Within HSE06, ScSnTe (P4/nmm, No. 129) (pressure: 1 GPa) is found to have a theoretical electronic band gap of 0.0 eV.
Within HSE06, Sr2Sc3InO8 (Cm) (+0.75% biaxial strain in the (100) plane) is found to have a theoretical electronic band gap of 4.8 eV.
Within HISS+SOC, W4SSe7 (P3m1) is found to have a theoretical electronic band gap of 0.0 eV.
ordered LaHg0.75Zn0.25 (P4/mmm, No. 123) (pressure: 8 GPa) was studied in HSE06, where its theoretical electronic band gap equals 0.0 eV.
AuCuAl2Se4 (I-4) (+3.38% shear strain between [100] and [001]) was studied in mTASK, where its theoretical electronic band gap equals 1.8 eV.
AuAg4 (I4/m, No. 87) (pressure: 5 GPa) was studied in LDA, where its theoretical electronic band gap equals 0.0 eV.
Within LDA, K2Mg2Si2O7 (P-31m, No. 162) is found to have a theoretical electronic band gap of 5.1 eV.
InAsS4 (I-4, No. 82) was studied in optB88-vdW, where its theoretical electronic band gap equals 1.9 eV.